Calculated properties

* clean (0001)-oriented α-Al₂O₃ surface, F atom (bonded to Al of the surface; one of 3 alike) of reacted NF3 (split into NO (with O from the slab, with no bond to the surface) and 3 × F (on Al)), adsorbed at a surface density of 0.73 × 10¹⁴ per cm²: r²SCAN+rVV10 (remark: other products may be lower) adsorbate–substrate bond distance d(F–Al) 1.70 Å, height above the topmost non-hydrogen atom of the adsorbate-free surface 2.1 Å
* pristine Cu(111), F atom (bonded to Al, and to Cu of the surface; one of 2 alike) of intact adsorbed AlF3, adsorbed at a surface density of 1.14 × 10¹⁴ per cm²: r²SCAN+rVV10 F–Al bond length 1.69 Å, adsorbate–substrate bond distance d(F–Cu) 2.28 Å, height above the topmost non-hydrogen atom of the adsorbate-free surface 2.3 Å